Computed values

compound & space group & functional & energy of formation [eV/atom] \\
\hline
Nb2NiS5 & C2/m & r²SCAN & -1.02 \\
NaCa2PuO6 & P2_1/c & r²SCAN & -2.79 \\
Zr3NiPt2Zn3 & P-62m & r²SCAN & -0.75 \\
Y2PtCuGa4 & Amm2 & r²SCAN & -0.79 \\